compound  space group  method  lowest zone-center optical mode frequency found in either magnetic configuration [cm⁻¹]  spin-phonon frequency shift Δω at Γ [cm⁻¹]
Cs2NaFeF6  Fm-3m  r2SCAN+U  82  1
Mg$_2$NiNb$_2$O$_8$  C2/c  DFT (r2SCAN)  108  0
CsFeF$_3$  C2/c  r2SCAN+U  46  2